First-principles data

The complex formed by silicon-site boron and hafnium-site lanthanum in hafnon (HfSiO4) (charge -1, Cs symmetry, local vibrational mode: the highest of 2, in a phonon gap) was studied in PBEsol at r2SCAN's lattice (remark: its lab check passed, but had no case like this), where its harmonic vibrational frequency equals 769 cm^-1.

The complex formed by hafnium-site niobium and hafnium-site silicon in baddeleyite-type HfO2 (charge 0, C1 symmetry, local vibrational mode: the highest of 2, mainly a stretch of O-Si) was studied in HSE06 at r2SCAN's lattice (remark: its lab check passed, but had no case like this), where its harmonic vibrational frequency equals 944 cm^-1.

The band of the symmetric C-H stretch of CH2 bonded to C and N (mixed with the C-H stretch of CH3 bonded to N; one mode per cell) at the reacting site after the step N-Hf(NH2)(NEtMe)2* + NH3 → N-Hf(NH2)2(NEtMe)* + HNEtMe (earlier: Hf(NEtMe)4 binds at N-H and loses NEtMe as HNEtMe, then NH3 replaces the grafted group's NEtMe with NH2, releasing HNEtMe) on (0001) surface of β-Si3N4 bearing 6.0 NH2 and 6.0 NH per square nanometer (slab model with a cell area of 1.5 nm²) was studied in rev-vdW-DF2 (remark: such values missed their lab check in r2SCAN+rVV10; the product may have lower forms), where its harmonic frequency equals 2809 cm^-1.

The band of the O-H stretch of weakly hydrogen-bonded OH bonded to Si (one mode per cell) at the reacting site before the step O-SiMe3* + SiH2Cl2 → O-SiH2Cl* + SiMe3Cl (earlier: SiMe3(NMe2) binds at O-H and loses NMe2 as HNMe2) on α-cristobalite SiO2(101) surface with 4.9 single silanol groups per nm² (slab model with a cell area of 1.6 nm²) was studied in DFT (PBEsol) (remark: such values missed their lab check in r2SCAN+rVV10), where its harmonic frequency equals 3491 cm^-1.